We ran r2SCAN on Sr2TiO(PO4)2 in Cc and found that its m_h* (9° from a) is 2.7 m₀, its hole eff. mass (9° from ab-plane normal) is 11 m₀ and its m*_h,b is 16 m₀.
We ran r2SCAN+U on CeCrTiO₆ in P4₂nm and found that its hole effective mass m_h* in the (001) plane is 4.3 m₀ and its c-axis hole effective mass is 2.9 m₀.
When (H3O)NO3 in Pna21 is calculated with r2SCAN+rVV10, the c-axis hole effective mass is 28 m₀.
We ran r2SCAN+rVV10 on NHS₂O₄Cl₂ in P2₁/c and found that its m_h* (4° from a) is 3.2 m₀ and its m*_h,b is 38 m₀.
When Li₃Tb₂TmSe₆ in C2/m is calculated with r2SCAN, the hole effective mass m_h* normal to the (001) plane is 0.35 m₀, the m*_h,a is 1.8 m₀ and the m*_h,b is 1.9 m₀.
We ran r2SCAN on tetragonal strontium hafnate in I4/mcm and found that its hole effective mass m_h* in the (001) plane is 3.0 m₀ and its c-axis hole effective mass is 1.7 m₀.
When KNaFe2Br8 in P-3 is calculated with r2SCAN+U+rVV10, the hole effective mass m_h* in the (001) plane is 5.2 m₀ and the c-axis hole effective mass is 9.6 m₀.
We ran r2SCAN+rVV10 on Ba4TeSe2S in Imma and found that its m*_h,a is 0.60 m₀, its m*_h,b is 0.78 m₀ and its c-axis hole effective mass is 1.4 m₀.
When Ca₂Ag₃USe₆ in C2/m is calculated with r2SCAN+rVV10, the effective mass of holes at 15° to the c-axis is 0.88 m₀, the hole effective mass at 15° from the a* axis is 1.9 m₀ and the m*_h,b is 2.1 m₀.
When Cs2CeW3O12 in R-3m is calculated with r2SCAN, the hole effective mass m_h* in the (001) plane is 3.6 m₀ and the c-axis hole effective mass is 1.5 m₀.
When ZnNiTiO₄ in Imma is calculated with r2SCAN+U, the m*_h,a is 0.96 m₀, the c-axis hole effective mass is 21 m₀ and the m*_h,b is 44 m₀.
When Ca(SH)Br in P6₃mc is calculated with r2SCAN+rVV10, the hole effective mass m_h* in the (001) plane is 2.1 m₀ and the c-axis hole effective mass is 4.2 m₀.
When MnScInTe₃ in Cmcm is calculated with r2SCAN+rVV10, the m*_h,a is 0.45 m₀, the m*_h,b is 0.56 m₀ and the c-axis hole effective mass is 1.2 m₀.
We ran r2SCAN on SnNb(PO4)2 in C2/m and found that its m*_h,b is 6.5 m₀ and its hole effective mass m_h* normal to the (001) plane is 18 m₀.
We ran r2SCAN+U on Ba2La2NiTe2O12 in R-3 and found that its hole effective mass m_h* in the (001) plane is 3.9 m₀ and its c-axis hole effective mass is 22 m₀.
We ran r2SCAN+rVV10 on Rb₂TiP₂ in Ibam and found that its c-axis hole effective mass is 0.18 m₀, its m*_h,b is 1.3 m₀ and its m*_h,a is 5.8 m₀.
We ran r2SCAN on HgBeSe2 in P-4m2 and found that its hole effective mass m_h* in the (001) plane is 0.59 m₀ and its c-axis hole effective mass is 0.63 m₀.
When Ra₂UO₂(PO₄)₂ in C2/m is calculated with r2SCAN, the m_h* (9° from a) is 6.7 m₀, the m*_h,b is 8.6 m₀ and the hole eff. mass (9° from ab-plane normal) is 9.9 m₀.
When C₁₄H₂₀N₂O in P1̄ is calculated with r2SCAN+rVV10, the effective mass of holes at 6° to the c-axis is 5.8 m₀ and the hole effective mass at 2° from the a* axis is 11 m₀.
We ran r2SCAN on SnP3O9 in P312 and found that its c-axis hole effective mass is 22 m₀.
When MgInF5 in C2/c is calculated with r2SCAN, the hole effective mass at 6° from the a* axis is 3.4 m₀, the m*_h,b is 8.0 m₀ and the effective mass of holes at 6° to the c-axis is 19 m₀.
We ran r2SCAN on BaErF5 in C2/c and found that its hole effective mass perpendicular to the bc plane is 3.5 m₀, its c-axis hole effective mass is 7.6 m₀ and its m*_h,b is 20 m₀.
We ran r2SCAN on calcium metagermanate in R3̄ and found that its hole effective mass m_h* in the (001) plane is 3.0 m₀ and its c-axis hole effective mass is 5.6 m₀.
When TlMnGaF₆ in P312 is calculated with r2SCAN+U, the hole effective mass m_h* in the (001) plane is 8.9 m₀ and the c-axis hole effective mass is 8.7 m₀.
When CsSmMnBr6 in P312 is calculated with r2SCAN+U+rVV10, the hole effective mass m_h* in the (001) plane is 6.8 m₀ and the c-axis hole effective mass is 10 m₀.
We ran r2SCAN+rVV10 on RbBaAsS₄ in P2₁/m and found that its m*_h,b is 0.38 m₀, its m_h* (3° from a) is 5.3 m₀ and its hole eff. mass (3° from ab-plane normal) is 27 m₀.
When CaMgMo₂O₈ in I4̄m2 is calculated with r2SCAN, the hole effective mass m_h* in the (001) plane is 4.5 m₀ and the c-axis hole effective mass is 4.0 m₀.
When KZn₂AsH₂ in P2₁/m is calculated with r2SCAN, the hole effective mass at 3° from [101] is 0.83 m₀, the m*_h,b is 1.9 m₀ and the hole effective mass at 4° from [101̄] is 2.2 m₀.
We ran r2SCAN+rVV10 on MgCl₂·10H₂O in C2/m and found that its m*_h,b is 2.1 m₀.
When MnV₄S₈ in C2/m is calculated with r2SCAN, the m*_h,b is 3.3 m₀, the effective mass of holes at 2° to the c-axis is 9.2 m₀ and the hole effective mass at 2° from the a* axis is 14 m₀.
When PbOsF₆ in P1̄ is calculated with r2SCAN, the hole effective mass at 10° from [111] is 6.6 m₀ and the m_h* (7° from a) is 20 m₀.
When Ho₅ErN₆ in C2/m is calculated with r2SCAN, the m*_h,b is 0.47 m₀ and the effective hole mass at right angles to that direction is 0.46 m₀.